First-principles data

| Formula | Symmetry | Functional | Result |
|---|---|---|---|
| InCu<sub>2</sub>AgAu<sub>2</sub> | P-6m2 | r2SCAN-L | average DOS within approximately ±0.2 eV of the Fermi level 0.295 states/eV per atom |
| NaGdSe2 | R-3m | PET-OMat-S (machine-learned potential) | modulus of rigidity (Hill average) 21.99 GPa; Young's modulus E in the Hill approximation 55.27 GPa; elastic stiffness coefficient c<sub>11</sub> 83.47 GPa; elastic stiffness coefficient c<sub>12</sub> 24.97 GPa; elastic stiffness coefficient c<sub>13</sub> 20.97 GPa; elastic stiffness coefficient c<sub>33</sub> 50.69 GPa |
| Sn<sub>4</sub>PbTe<sub>5</sub> | C2/m | HSE03 | theoretical lowest direct bandgap 0.306 eV |
| GaAlCa<sub>2</sub>N<sub>2</sub> | P4mm | r²SCAN | formation enthalpy -0.92 eV/atom |